Computed values

At the DFT (r2SCAN) level, Sn2Zr6Si [P-62m, hexagonal] shows a formation energy of -0.68 eV/atom. At the PBEsol+DMFT at 600 K with U = 7.8 eV and a fixed double counting level, Fe2B7 [C2/m, monoclinic] (u: 7.8, double counting: fixed, kelvin: 600) shows a magnetic ions' share of the states at the poorer edge of the gap by DMFT, taken as 0 if there is no gap or a wide band sets it of 0.0 %. At the DFT (r2SCAN) level, Cd2Ni6Y11 [Cm, monoclinic] shows a density of 5.77 g/cm³, an energy above competing phases of 60 meV/atom, a cohesive energy of 4.24 eV/atom and a states at Fermi level of 0.92 per eV per atom. At the DFT (r2SCAN) level, FeCrKP2 [P4/nmm, tetragonal] shows a density of 3.40 g/cm³, a cohesive energy of 3.66 eV/atom and a states at Fermi level of 0.427 per eV per atom. According to r²SCAN+D4, BiCl2F [Pnma, orthorhombic] has a magnetic moment of 0.00 μB/atom. According to hybrid DFT (HSE06), Hf3ScN5 [Cm, monoclinic] has a theoretical least direct gap of 2.62 eV. At the DFT-PBE level, YSe2 [P4/nmm] shows a magnetic moment of 0.00 μB/atom. At the PBEsol+U+V level, VNiLiO4 [Imma, orthorhombic] (element: Ni) shows a mean U by linear response of 8.30 eV, a mean V to the ligands by linear response of 1.04 eV and a d share of the valence-band top by PBEsol+U+V of 12 %. At the DFT (r2SCAN) level, Lu12Ni5Ga2 [Imm2] shows a formation energy of -0.37 eV/atom. According to DFT (r2SCAN), ZnEu2H4I2 [C2, monoclinic] has a volume of 21.5 Å³/atom. According to DFT (r2SCAN), Tl2Cd2Rb [I4/mmm, tetragonal] has a density of 7.39 g/cm³, an energy above competing phases of 60 meV/atom, a cohesive energy of 1.48 eV/atom and a states at Fermi level of 0.50 per eV per atom. According to DFT (r2SCAN), In3Pt4Rb3 [Cmmm, orthorhombic] has a formation energy of -0.35 eV/atom. At the DFT (r2SCAN) level, V2ScH7 [I41md, tetragonal] shows a formation energy of -0.29 eV/atom. At the hybrid DFT (HSE06) level, ordered MnSe0.5S0.5 [I-42d, tetragonal] shows a volume of 23.9 Å³/atom. According to DFT (r2SCAN), CrBe2C2 [P63/mmc] (no spin) has a bulk modulus of 260 GPa. At the hybrid DFT (HSE06) level, TlRbTe [P31m, trigonal] shows a theoretical least direct gap of 1.41 eV.